| Formula | Space group | Case | Theory | Remark | Result |
|---|---|---|---|---|---|
| low-density amorphous structure of InGaZnO₄ at 5.24 grams per cubic centimetre | - | O atom (bonded to 1 In, 1 Ga and 1 Zn; 3.18 Å from the defect) at an O vacancy holding one H (charge +1; as H on metal; the missing O was bonded to 2 Ga and 1 Zn; nearest metals Ga at 1.8 Å, Ga at 2.1 Å, Zn at 2.7 Å, In at 3.6 Å and In at 3.9 Å) | HSE06 on r²SCAN geometries | such values missed their lab check; a learned potential made the glass | C_Q (e²qQ/h) of ¹⁷O 5.58 MHz |
| 1T-HfS2 | P-3m1 | Sc on Hf's site, with the pure elements as reservoirs | rev-vdW-DF2 with HSE06 band edges | not checked against measurements | E_form (E_F at midgap) -0.06 eV; thermodynamically stable charge state at E_F = E_VBM + E_g/2 -1 e |
| gaseous InAsC12H28, the monomer of In2(C8H18As)2(Et)4 (C8H18As has SMILES CC(C)(C)[As-]C(C)(C)C) | - | from the crystal with space group P2/c, 2 formula units per primitive cell | rev-vdW-DF2 | - | dipole moment μ 0.92 D |
| gaseous TaBr5 | - | name: tantalum pentabromide | binary-encounter-Bethe (BEB) theory on Hartree-Fock orbitals with an ωB97M-V threshold | not checked against measurements; Hartree-Fock's electronic state may differ from DFT's | total cross section for ionization by electron impact at 12 eV 0.824 Å²; total cross section for ionization by electron impact at 15 eV 3.94 Å²; total cross section for ionization by electron impact at 20 eV 10.1 Å²; total cross section for ionization by electron impact at 30 eV 17.2 Å²; total cross section for ionization by electron impact at 50 eV 22.1 Å²; total cross section for ionization by electron impact at 70 eV 22.6 Å² |